We ran PBEsol on La2PtCu in Amm2 (-1.2% biaxial strain in the (100) plane) and found that its frequency of the lowest Γ-point optical mode (negative values denote imaginary frequencies) is 69.76 cm-1.

We ran LDA on Hf2NiSn3 in R-3m and found that its frequency of the lowest Γ-point optical mode (negative values denote imaginary frequencies) is -54.44 cm-1.

When nickel disulfide (NiS2) in P-3m1 is calculated with HSE06+D3(BJ), the frequency of the lowest Γ-point optical mode (negative values denote imaginary frequencies) is 269.9 cm-1.

When WAg5 in R32 is calculated with PBEsol, the frequency of the lowest Γ-point optical mode (negative values denote imaginary frequencies) is 65.08 cm-1.

We ran PBEsol on Ca2SrO3 in P-3m1 and found that its frequency of the lowest Γ-point optical mode (negative values denote imaginary frequencies) is 118.5 cm-1, its orientationally averaged electronic relative permittivity εr,∞ is 3.886, its coefficient of linear expansion at 300 K averaged over the three principal axes is 12.43 ×10⁻⁶ K⁻¹, its CTE perpendicular to c at 300 K is 12.53 ×10⁻⁶ K⁻¹, its linear thermal expansivity along c at 300 K is 12.22 ×10⁻⁶ K⁻¹ and its Grüneisen coefficient at a temperature of 300 K is 1.627.

We ran WC on CsNaSn2Sb2 in P-3m1 (remark: doubtful) and found that its frequency of the lowest Γ-point optical mode (negative values denote imaginary frequencies) is 28.93 cm-1.

We ran r2SCAN on In6NP4As in P3m1 and found that its frequency of the lowest Γ-point optical mode (negative values denote imaginary frequencies) is 32.35 cm-1.

When ScHOSe in P2_1/m (on the lattice of YHOSe) is calculated with r2SCAN, the frequency of the lowest Γ-point optical mode (negative values denote imaginary frequencies) is 76.80 cm-1, the orientationally averaged electronic relative permittivity εr,∞ is 6.092 and the long-wavelength index of refraction (isotropic average) is 2.468.

We ran PET-OMat-S (machine-learned potential) on TaWMo2Si8 in Pmmm and found that its frequency of the lowest Γ-point optical mode (negative values denote imaginary frequencies) is 145.9 cm-1.

When LuSBr in Pmmn (on the lattice of TbSBr) is calculated with rVV10, the frequency of the lowest Γ-point optical mode (negative values denote imaginary frequencies) is 51.13 cm-1.

When TiPd3 in I4/mmm is calculated with PET-OMat-S (machine-learned potential), the frequency of the lowest Γ-point optical mode (negative values denote imaginary frequencies) is 126.5 cm-1.

When B2Al4P5As in P3m1 (+1.5% biaxial strain in the (0001) plane) is calculated with PBEsol, the frequency of the lowest Γ-point optical mode (negative values denote imaginary frequencies) is 56.92 cm-1.

When sanmartinite (zinc tungstate) (-1% uniaxial strain along [010]) is calculated with PBEsol, the frequency of the lowest Γ-point optical mode (negative values denote imaginary frequencies) is 88.63 cm-1.

When HfSn2S4Se2 in P-3m1 is calculated with r2SCAN+rVV10, the frequency of the lowest Γ-point optical mode (negative values denote imaginary frequencies) is 19.71 cm-1.

We ran PBEsol on Mg2LiGaS4 in I-42m and found that its frequency of the lowest Γ-point optical mode (negative values denote imaginary frequencies) is 114.4 cm-1, its orientationally averaged electronic relative permittivity εr,∞ is 4.506, its long-wavelength index of refraction (isotropic average) is 2.123 and its birefringence (ne − no) is 0.035.

We ran r2SCAN on Pd7Co in Fm-3m and found that its frequency of the lowest Γ-point optical mode (negative values denote imaginary frequencies) is 79.12 cm-1.

When Pb6S3SeTe2 in C2/m (+1.8% shear strain between [010] and [100]) is calculated with r2SCAN, the frequency of the lowest Γ-point optical mode (negative values denote imaginary frequencies) is -33.84 cm-1.

When Ag2PbBr4 in C2/m (+1.5% biaxial strain in the (010) plane) is calculated with MACE-MPA-0 (machine-learned potential), the frequency of the lowest Γ-point optical mode (negative values denote imaginary frequencies) is 20.04 cm-1.

When NaBrF2 in P6_3/mmc (at 4 GPa) is calculated with PET-OMAD-S (machine-learned potential), the frequency of the lowest Γ-point optical mode (negative values denote imaginary frequencies) is -56.94 cm-1.

When CoPt2Al4 in R-3m is calculated with r2SCAN, the frequency of the lowest Γ-point optical mode (negative values denote imaginary frequencies) is 85.38 cm-1.

When ScPtGa in P-62m is calculated with PET-MAD-S 1.6 (machine-learned potential), the frequency of the lowest Γ-point optical mode (negative values denote imaginary frequencies) is 94.40 cm-1.

We ran PBEsol on Au3NbTe4 in P-43m (-3% biaxial strain in the (110) plane, other dimensions held) and found that its frequency of the lowest Γ-point optical mode (negative values denote imaginary frequencies) is 33.82 cm-1.

When K5H4I in Immm is calculated with PBEsol+D3, the frequency of the lowest Γ-point optical mode (negative values denote imaginary frequencies) is -69.34 cm-1.

When HfTaAg in P4/nmm is calculated with PBEsol, the frequency of the lowest Γ-point optical mode (negative values denote imaginary frequencies) is 75.53 cm-1.